Calculated properties

1. Mn in hcp Ru at the symmetric tilt grain boundary with boundary plane (11-21) and rotation axis [1-100], substituting on the most compressed Ru site, one solute atom per 0.84 nm²: r2SCAN (remark: this method missed its lab check) segregation energy relative to a substitutional site in bulk Ru (negative = favorable segregation) -0.11 eV